DFT results

PbNb₂CF₂ (#164), wavelength: 633, thickness: 10
functional: PBEsol, for the best-conducting or the mean polarisation
lowest plasmon excitation energy (polarization-averaged or polarized along the best-conducting direction): 4.74 eV

Y2Mo3Si4 (P21/c)
functional: r2SCAN, for the best-conducting or the mean polarisation
remark: above a zero of ε1 at 6.46 eV that is too damped to count
lowest plasmon excitation energy (polarization-averaged or polarized along the best-conducting direction): 18.84 eV

MgN6 (P63/m), wavelength: 800, thickness: 10
functional: PBEsol, for the best-conducting or the mean polarisation
lowest plasmon excitation energy (polarization-averaged or polarized along the best-conducting direction): 3.61 eV

B2 MgTl (#221)
functional: r2SCAN+rVV10, for the best-conducting or the mean polarisation
lowest plasmon excitation energy (polarization-averaged or polarized along the best-conducting direction): 2.27 eV

LuBe₁₃ (#226)
functional: r2SCAN, for the best-conducting or the mean polarisation
remark: above a zero of ε1 at 1.43 eV that is too damped to count
lowest plasmon excitation energy (polarization-averaged or polarized along the best-conducting direction): 18.24 eV

Mg₃Ge (#225)
functional: r2SCAN, for the best-conducting or the mean polarisation
lowest plasmon excitation energy (polarization-averaged or polarized along the best-conducting direction): 13.07 eV

MgPtAl (#129)
functional: r2SCAN, for the best-conducting or the mean polarisation
remark: above a zero of ε1 at 7.72 eV that is too damped to count
lowest plasmon excitation energy (polarization-averaged or polarized along the best-conducting direction): 17.25 eV

YCCl (C2/m), wavelength: 633, thickness: 10
functional: r2SCAN+rVV10, for the best-conducting or the mean polarisation
lowest plasmon excitation energy (polarization-averaged or polarized along the best-conducting direction): 2.55 eV

Mg₃Pt₄Sb₄ (#215)
functional: r2SCAN, for the best-conducting or the mean polarisation
lowest plasmon excitation energy (polarization-averaged or polarized along the best-conducting direction): 2.54 eV

K₃Cu₄Se₄ (#12), wavelength: 633, thickness: 10
functional: r2SCAN, for the best-conducting or the mean polarisation
lowest plasmon excitation energy (polarization-averaged or polarized along the best-conducting direction): 1.54 eV

CaMg₄Pd (#63)
functional: r2SCAN, for the best-conducting or the mean polarisation
lowest plasmon excitation energy (polarization-averaged or polarized along the best-conducting direction): 9.86 eV

CaZn (Pm-3m)
functional: r2SCAN, for the best-conducting or the mean polarisation
lowest plasmon excitation energy (polarization-averaged or polarized along the best-conducting direction): 9.60 eV

CaGa (#221)
functional: r2SCAN, for the best-conducting or the mean polarisation
lowest plasmon excitation energy (polarization-averaged or polarized along the best-conducting direction): 11.36 eV

TlNi₂Se₂ (#139)
functional: r2SCAN, for the best-conducting or the mean polarisation
lowest plasmon excitation energy (polarization-averaged or polarized along the best-conducting direction): 8.48 eV

LiPtSb (#216)
functional: r2SCAN, for the best-conducting or the mean polarisation
remark: above a zero of ε1 at 2.96 eV that is too damped to count
lowest plasmon excitation energy (polarization-averaged or polarized along the best-conducting direction): 15.30 eV

KCu₂S₂ (#62)
functional: r2SCAN+rVV10, for the best-conducting or the mean polarisation
lowest plasmon excitation energy (polarization-averaged or polarized along the best-conducting direction): 1.83 eV

CaIrB (Cmce)
functional: r2SCAN, for the best-conducting or the mean polarisation
remark: above a zero of ε1 at 3.97 eV that is too damped to count
lowest plasmon excitation energy (polarization-averaged or polarized along the best-conducting direction): 13.21 eV

LiAcSb₂Se (#8), wavelength: 1064, thickness: 10
functional: r2SCAN+rVV10, for the best-conducting or the mean polarisation
remark: above a zero of ε1 at 2.98 eV that is too damped to count
lowest plasmon excitation energy (polarization-averaged or polarized along the best-conducting direction): 12.66 eV

Mg₂PtGa (#225)
functional: r2SCAN, for the best-conducting or the mean polarisation
lowest plasmon excitation energy (polarization-averaged or polarized along the best-conducting direction): 14.29 eV

Mg2Ga2N (P-3m1), wavelength: 376, thickness: 10
functional: r2SCAN+rVV10, for the best-conducting or the mean polarisation
lowest plasmon excitation energy (polarization-averaged or polarized along the best-conducting direction): 12.88 eV

CaBiI (P4/nmm)
functional: r2SCAN+rVV10, for the best-conducting or the mean polarisation
lowest plasmon excitation energy (polarization-averaged or polarized along the best-conducting direction): 2.46 eV

YNiSi3 (Cmmm)
functional: r2SCAN, for the best-conducting or the mean polarisation
remark: above a zero of ε1 at 1.17 eV that is too damped to count
lowest plasmon excitation energy (polarization-averaged or polarized along the best-conducting direction): 17.36 eV

SrPd₂Ga (#194)
functional: r2SCAN, for the best-conducting or the mean polarisation
remark: above a zero of ε1 at 6.55 eV that is too damped to count
lowest plasmon excitation energy (polarization-averaged or polarized along the best-conducting direction): 10.57 eV

BaPdSb3 (Pm-3m), wavelength: 532, thickness: 10
functional: PBEsol, for the best-conducting or the mean polarisation
lowest plasmon excitation energy (polarization-averaged or polarized along the best-conducting direction): 8.92 eV

Mg₆PdAl₂ (#189)
functional: r2SCAN, for the best-conducting or the mean polarisation
lowest plasmon excitation energy (polarization-averaged or polarized along the best-conducting direction): 12.06 eV

ThIBr (#194)
functional: r2SCAN, for the best-conducting or the mean polarisation
lowest plasmon excitation energy (polarization-averaged or polarized along the best-conducting direction): 1.81 eV

Li7Zn5Ge3 (P3m1)
functional: r2SCAN, for the best-conducting or the mean polarisation
remark: above a zero of ε1 at 0.83 eV that is too damped to count
lowest plasmon excitation energy (polarization-averaged or polarized along the best-conducting direction): 13.62 eV

CaIr2Si2 (I4/mmm)
functional: r2SCAN+rVV10, for the best-conducting or the mean polarisation
remark: above a zero of ε1 at 2.21 eV that is too damped to count
lowest plasmon excitation energy (polarization-averaged or polarized along the best-conducting direction): 15.49 eV

Li₅Cd₃ (#193)
functional: r2SCAN, for the best-conducting or the mean polarisation
lowest plasmon excitation energy (polarization-averaged or polarized along the best-conducting direction): 8.19 eV

Cu₂TeSe (#99)
functional: r2SCAN+rVV10, for the best-conducting or the mean polarisation
lowest plasmon excitation energy (polarization-averaged or polarized along the best-conducting direction): 2.40 eV

Ac₂GeTe₇ (#35)
functional: r2SCAN+D4, for the best-conducting or the mean polarisation
lowest plasmon excitation energy (polarization-averaged or polarized along the best-conducting direction): 15.46 eV

LiGe (P2/m)
functional: r2SCAN, for the best-conducting or the mean polarisation
lowest plasmon excitation energy (polarization-averaged or polarized along the best-conducting direction): 15.37 eV